DFT results

Calculations on the band of the O-H stretch of hydrogen-bonded OH bonded to Si (one mode per cell) at the reacting site after the step O-H* + O-SiCl3* → (O)2SiCl2* + HCl (earlier: SiCl4 binds at O-H and loses Cl as HCl) on a-SiO2 surface at a coverage of 4.1 OH/nm² (1.5 nm² per periodic cell) with DFT-PBEsol (remark: one small patch, and a learned potential made the glass; the product may have lower forms) yield a mean bond length ⟨r⟩ of the stretching bonds of 0.983 Å.